Calculated properties

HSE06 on r2SCAN geometries run on amorphous InGaZnO4, O atom (bonded to 1 Ga and 2 Zn at 1.81 to 2.00 Å), defect-free, quenched sample 7 (remark: such values missed their lab check; a learned potential made the glass) finished: ¹⁷O quadrupolar coupling constant C_Q = 4.48 MHz